Task: estimate the ωB97X-D3(BJ) result for vapor-phase SiCl2 insertion into a bond of WO2Cl2 producing WO2(SiCl3)Cl.
Answer: Hirshfeld charge on W in the product 0.67 e and Hirshfeld charge on Si in the product 0.24 e